Crystal	Symmetry	System	Theory	Remark	Result
gaseous Ge(NHMe)(NEtMe)⁺	-	doublet, cation of: (ethylmethylamido)(methylamido)germanium	ωB97X-D3(BJ)	-	Hirshfeld charge on the Ge atom 0.44 e; Hirshfeld charge on the methylamido ligand 0.07 e; Hirshfeld charge on the ethylmethylamido ligand 0.49 e; Hirshfeld spin population on the Ge atom 0.05; Hirshfeld spin population on the methylamido ligand 0.03; Hirshfeld spin population on the ethylmethylamido ligand 0.91
thermal ALD of IrAl on Al/Ir-terminated IrAl(110) from Ir(Me-amd)(CO)2, then Al(C2H5)3	-	doses: 10 Pa for 2 s then 100 Pa for 10 s, with 5 s purges, Me-amd: N,N'-dimethylacetamidinate	a mean-field microkinetic model on optB88-vdW//rev-vdW-DF2 (worse than guessing on published processes)	this model missed its lab check; growth from the precursor alone may be false; the precursor already loosens a ligand as it lands; the model has no sink for the precursor's carbon, so any that stays limits growth; no growth of IrAl, with solid C favoured; that may be false, as this functional puts deposition too far uphill	net Al growth per cycle (300 °C) 0.00 atoms/nm²; net Ir growth per cycle (300 °C) 0.00 atoms/nm²
the reaction SiH2I2* → SiHI2* + H* on Si-terminated CoSi2(111) precovered with 16.1 Si per nm²	-	1.12 nm² cell	RPBE//rev-vdW-DF2	the clean surface's value is doubtful; it binds differently on the clean surface	energy of the transition state less that on the clean surface, both relative to the gas 0.34 eV
AlNi	No. 221	substrate-free layer, 1.29 nm thick, parallel to the (100) plane, 9 atomic layers, both faces Al-terminated, with 6.1 Cl atoms/nm² adsorbed in an ordered layer on the top face, 300 K, current along [010], by projection on atomic spheres	r²SCAN	-	share of the ballistic conductance (on the adsorbed Cl) 0.9 %; share of the ballistic conductance (layer 1 from the top, Al) 2.6 %; share of the ballistic conductance (layer 2 from the top, Ni) 21.8 %; share of the ballistic conductance (layer 3 from the top, Al) 2.2 %; share of the ballistic conductance (layer 4 from the top, Ni) 24.7 %; share of the ballistic conductance (layer 5 from the top, Al) 2.1 %
surface step RuCl(CO)3(ads) → RuCl(CO)2(ads) + CO(ads) on CsCl-structured RuSi(110) with mixed Ru/Si termination	-	-	rev-vdW-DF2	this method puts whole depositions too far uphill	reaction energy (each species adsorbed separately) -0.46 eV
Ru(0001)-(2×2) with 0.25 ML of O in hcp sites	-	O atom (bonded to C, and to Ru of the surface) of intact adsorbed acetone, coverage 0.99 per nm²	r²SCAN+rVV10	-	bond length O-C 1.23 Å; bond length O-Ru (to the surface) 2.11 Å; height above the adsorbate-free surface's top heavy atom 0.9 Å
amorphous In-Ga-Zn oxide (In:Ga:Zn = 1:4:1)	-	Ga atom (bonded to 5 O at 1.89 to 2.04 Å), defect-free, quenched sample 2	HSE06 on r²SCAN geometries	such values missed their lab check; a learned potential made the glass	quadrupole coupling C_Q of ⁷¹Ga -10.8 MHz
zinc-blende BN	-	interstitial fluorine atom (F_i), charge -1, no free-carrier scattering, 1e20 defects/cm³	PBEsol (partly with r²SCAN force constants) + T-matrix and Boltzmann transport	the same calculation in r2SCAN missed its lab check on dopants that give free carriers; the defect's scattering is probably a little low	lattice thermal conductivity at 200 K 675 W/(m K); lattice thermal conductivity at 400 K 288 W/(m K); lattice thermal conductivity at 600 K 232 W/(m K)
an isolated pair of neutral Ne and Sr atoms	-	lowest electronic state found, spin-unrestricted	scalar-relativistic r²SCAN	-	net number of unpaired spins (1.8 Å apart) 0.00; net number of unpaired spins (2 Å apart) 0.00; net number of unpaired spins (2.2 Å apart) 0.00; net number of unpaired spins (2.4 Å apart) 0.00; net number of unpaired spins (2.6 Å apart) 0.00; net number of unpaired spins (2.8 Å apart) 0.00
AlN(10-10) fully covered with Al–NH2 and N–H groups (one adsorbate per top-layer Al or N)	-	band of the antisymmetric deformation of CH3 bonded to Si (6 modes per cell) at the reacting site after the step N-H* + SiMe3(NMe2) → N-SiMe3* + HNMe2, 0.9 nm² cell	PBEsol	not checked against measurements; the product may have lower forms	infrared intensity (per cell, field normal to the surface) 11 km/mol
an O vacancy holding one H in amorphous In-Ga-Zn oxide (In:Ga:Zn = 3:1:2)	-	-	r²SCAN	a learned potential made the glass; not checked against measurements; in r2SCAN it would probably ionise first at some sites	standard deviation over sites of the lowest single-hop barrier (charge +1, from H on metal to a hydroxyl) 0.41 eV; standard deviation over sites of the lowest single-hop barrier (charge +1, H moves among the metals) 0.43 eV
gas-phase reaction SeMe2 + H2O → SeMe(OH) + CH4	-	-	PBE0-D3(BJ)	not checked against measurements; the barrier from the reactants' complex may be much higher	activation enthalpy at 298 K (one step, from separated reactants) 333.9 kJ/mol; activation entropy at 298 K and 1 bar (one step, from separated reactants) -139 J/(mol K)
amorphous In-Ga oxide (In:Ga = 2:1)	-	In atom (bonded to 5 O at 2.06 to 2.20 Å), defect-free, quenched sample 2	LAK on r²SCAN geometries	such values missed their lab check, which had only other elements; a learned potential made the glass	quadrupole coupling C_Q of ¹¹⁵In 175 MHz
isolated neutral Se–Cd diatomic system	-	lowest electronic state found, head-on collision, by centre-of-mass energy	scalar-relativistic LDA	not checked against measurements	distance of closest approach (at 1 eV) 1.868 Å; distance of closest approach (at 3 eV) 1.774 Å; distance of closest approach (at 10 eV) 1.597 Å; distance of closest approach (at 30 eV) 1.380 Å; distance of closest approach (at 100 eV) 1.121 Å; distance of closest approach (at 300 eV) 0.895 Å
Mo(110) with adsorbed SiCH3	-	-	rev-vdW-DF2	this method missed its lab check	formation energy (against CH4(g), SiH4(g) and H2(g)) -1.35 eV
amorphous In-Ga-Zn oxide (In:Ga:Zn = 2:3:1)	-	Zn atom (neighbours O at 2.01, 2.03, 2.06 and 2.07 Å; H at 1.92 Å; nearest metal In at 3.19 Å; 1.92 Å from the defect) at an O vacancy holding one H (charge 0; as H on metal; the missing O was bonded to 1 In, 1 Ga and 1 Zn; nearest metals In at 1.9 Å, Zn at 2.1 Å, Ga at 2.3 Å, In at 3.3 Å and In at 3.4 Å)	HSE06 on r²SCAN geometries	not checked against measurements; a learned potential made the glass; it may ionize in a larger cell; the isotropic part lacks core polarization; this form is never the stable one in HSE06	isotropic ⁶⁷Zn hyperfine coupling 22.1 MHz; principal ⁶⁷Zn hyperfine value (smallest in size) 19.6 MHz; principal ⁶⁷Zn hyperfine value (middle in size) 20.8 MHz; principal ⁶⁷Zn hyperfine value (largest in size) 26.0 MHz